First-principles data

## HfS2 (hafnium disulphide), freestanding sheet
DFT-r2SCAN results
electron affinity: 5.06 eV